Calculated properties

Formula & Space group & System & Method & Remark & Result & observed \\
\hline
InAg2TlCl6 & R-3 & - & DFT (LDA) & - & volume 26.0 Å³/atom & - \\
Re3Si4 & I4/mmm & at 4 GPa & DFT-r2SCAN & - & density of states within about 0.2 eV of the Fermi level 0.374 states/eV per atom & - \\
Rh4Bi4Se3S & R3 & +0.8% uniaxial strain along [11-20] & HISS+SOC & - & volume 20.4 Å³/atom & - \\
Ni2Mo3 & C2/m & - & HISS & - & lowest optical phonon at the zone centre (negative if imaginary) 127.2 cm⁻¹ & - \\
HgMnSeTe & Cm & - & HISS & - & volume 30.4 Å³/atom & - \\
SnTe3 & P4/mmm & - & DFT (LDA) & without LO-TO splitting & top optical phonon 151 cm-1 & - \\
TiLaSi & P4/nmm & - & DFT-PBEsol & - & energy of formation -0.60 eV/atom & - \\
zinc-blende AlP & - & +1% uniaxial strain along [110] & DFT-PBEsol & - & lowest optical phonon at the zone centre (negative if imaginary) 431.5 cm⁻¹; mean lattice thermal conductivity at 300 K 85.92 W/(m K); mean lattice thermal conductivity at 300 K with a single isotope of each element 85.92 W/(m K) & unstrained AlP (F-43m): thermal conductivity = 0.9 W/(cm K), or 90 W/(m K) (300 K) \\
ordered Ga0.5In0.5S & R3m & - & DFT-HSE06 & - & density 4.667 g/cm³; mean distance to the nearest neighbour 2.551 Å; lattice constant a 3.591 Å; lattice constant c 23.77 Å; mean distance from the Ga site to its 6 nearest neighbours 2.491 Å & - \\
AlPt2Ga & I4/mmm & - & MS2 & doubtful: it includes the strain energy of another functional's geometry & energy of formation -0.73 eV/atom & - \\
Ti2Pt3 & C2/m & - & EAM (force field) & - & shear modulus (Hill average) 39.30 GPa; Young's modulus (Hill average) 110.3 GPa; Poisson's ratio (Hill average) 0.404; longitudinal speed of sound in a polycrystal 4.128 km/s; transverse speed of sound in a polycrystal 1.657 km/s; elastic Debye temperature 222.6 K & - \\
LiAsF6 & C2/m & - & DFT-PBEsol & - & energy of formation -2.41 eV/atom & - \\
Ag2Hf2ScY & P-1 & - & DFT-PBEsol & - & longitudinal speed of sound in a polycrystal 3.744 km/s; transverse speed of sound in a polycrystal 1.858 km/s; elastic Debye temperature 224.4 K & - \\
Pt4VMnMo2 & Cmmm & - & AM05 & doubtful: it includes the strain energy of another functional's geometry & energy of formation -0.33 eV/atom & - \\
InNi2Zn & Pmm2 & on the lattice of ZnPt2In & DFT-PBEsol & - & mean distance to the nearest neighbour 2.651 Å; mean distance from the Ni site to its 12 nearest neighbours 2.812 Å & - \\
Pb2CaBr6 & R-3m & - & rVV10 & - & computed band gap 2.35 eV & - \\
CoV & Pm-3m & - & MACE-MPA-0 (machine-learned potential) & - & volume 12.0 Å³/atom & - \\
Al2BP2As & I-4m2 & - & PET-OMat-S (machine-learned potential) & - & volume 18.3 Å³/atom & - \\
Heusler Co2FeGe & - & - & AM05+SOC & - & net moment 1.37 μB/atom & saturation moment per atom = 1.48 μB (Heusler) \\
Cs2GeP2 & Ibam & - & HSEsol+SOC & - & lowest optical phonon at the zone centre (negative if imaginary) 40.64 cm⁻¹ & - \\
Ni2GeO4 & Fd-3m & +2% biaxial strain in the (001) plane & PBEsol+SOC & - & largest spin moment on one atom 1.546 μB; largest orbital moment on one atom, in size 0.153 μB & unstrained Ni2GeO4 (spinel, Fd-3m): ordered moment = 2.2 μB (for Ni, neutron diffraction) \\
Cd2Pb2Se3Te & Pm & - & SevenNet-l3i5 (machine-learned potential) & - & lowest optical phonon at the zone centre (negative if imaginary) 17.57 cm⁻¹ & - \\
BiSrBS4 & C2/m & -1.2% biaxial strain in the (100) plane & DFT-r2SCAN & - & lowest optical phonon at the zone centre (negative if imaginary) 14.49 cm⁻¹; mean electronic relative permittivity 6.246; long-wavelength refractive index (mean over directions) 2.499 & - \\
MgY2Rh2 & Immm & at 1.5 GPa & DFT-PBEsol & without LO-TO splitting & top optical phonon 331 cm-1 & - \\